DFT results

transition-state theory on HSE06-D3(BJ)//r²SCAN+rVV10 run on ZnF₂(110) surface, ligand transfer F* + SiHCl(CH3)2 → Cl* + SiHF(CH3)2, which hands Cl to a top Zn atom (originally bonded to 5 F), periodic surface cell, 1.65 nm² in area (remark: r2SCAN+rVV10 missed its lab check on barriers) finished: lg(r/s⁻¹) per free surface site at 150 °C, starting from the gas at a pressure of 1 Torr = 1.7, lg(r/s⁻¹) per free surface site at 250 °C, starting from the gas at a pressure of 1 Torr = 1.5, lg(r/s⁻¹) per free surface site at 350 °C, starting from the gas at a pressure of 1 Torr = 1.3, log10 k (k in s⁻¹) at 150 °C, starting from the adsorbed state = 2.1, log10 k (k in s⁻¹) at 250 °C, starting from the adsorbed state = 4.1, log10 k (k in s⁻¹) at 350 °C, starting from the adsorbed state = 5.4
r²SCAN+rVV10 run on polar orthorhombic (Pca21) ZrO₂ with Sb on 12.5% of the cation sites and compensating vacancies on 3.12% of the O sites, fully relaxed, single Zr₂₈Sb₄O₆₂ SQS finished: mass density = 6.023 g/cm³, effective IR-active phonon frequency = 265 cm-1
HSE06 + Boltzmann transport with a constant relaxation time run on Li₂AuIn [F4̄3m, cubic], r²SCAN geometry (remark: the same calculation in r2SCAN missed its lab check on Hall coefficients for a constant mean free path) finished: low-field Hall coefficient R_0 at T = 295 K = 1.18 ×10⁻¹⁰ m³/C
r²SCAN+rVV10 run on H/Si(001)-(2×1) (fully covered apart from the reacting sites), band of the twist of SiH2 bonded to Cl and Sn (one mode per cell) at the reacting site after the step SiH2Cl2(g) → SiH2Cl* + Cl* (at the two atoms of one dimer (bare Si and bare Sn)), computational cell 2.4 nm² in area (remark: the product may have lower forms) finished: harmonic vibrational frequency = 682 cm-1, vibrational wavenumber in the harmonic approximation with hydrogen exchanged for deuterium = 491 cm-1